## Cu3FeS4 (I-42m)
r2SCAN results
total magnetic moment per atom: 0.38 μ_B/atom

## Sr3CaHg (Cm)
r2SCAN results
remark: the magnetic order is undecided
total magnetic moment per atom: 0.08 μ_B/atom